| Crystal | Symmetry | System | Method | Remark | Result |
|---|---|---|---|---|---|
| rhombohedral BaTiO3 | R3m | Gd on Ti's site | r2SCAN with HSE06 band edges | a further charge may be stable; this method missed its lab check | highest stable charge state 1 e; minimum stable charge state -1 e |
| ZrSiO4 | I41/amd | Nb on Zr's site | DFT-HSE06 | this method missed its lab check | highest stable charge state 1 e |
| monoclinic As<sub>2</sub>Se<sub>3</sub> | P2<sub>1</sub>/c, No. 14 | Se-site C (CSe), 4e position, CN = 2 (As), average neighbour distance 2.41 Å | DD-RSH-CAM | a lower state may be missing; a further charge may be stable | highest stable charge state 2 e |
| Al interstitial within a freestanding 2H-MoSe<sub>2</sub> monolayer | - | - | DFT-HSE06 | its charges may be different centres | most positive stable charge state 1 e; lowest stable charge state -1 e |
| argutite (GeO<sub>2</sub>) | - | Ge-site Pd (PdGe) | DD-RSH-CAM | a charge may not be stable; a further charge may be stable | highest stable charge state 0.00 e |
| bixbyite La<sub>2</sub>O<sub>3</sub> | - | Ag in an interstitial position (Ag<sub>i</sub>) | r2SCAN with HSE06 band edges | a further charge may be stable; a lower state may be missing; the carriers may be the host's own | highest stable charge state 3 e; minimum stable charge state -1 e |
| Zn<sub>4</sub>SeS<sub>3</sub> | P-43m, No. 215 | Se-site P (PSe), alloy with ordered site occupancies | r2SCAN with HSE06 band edges | this method missed its lab check | highest stable charge state 1 e; minimum stable charge state -1 e |
| α-Sb<sub>2</sub>Te<sub>3</sub> | - | Sb-site Nb (NbSb) | r2SCAN+rVV10 with HSE06 band edges | a charge may not be stable; a further charge may be stable; this method missed its lab check | highest stable charge state 2 e |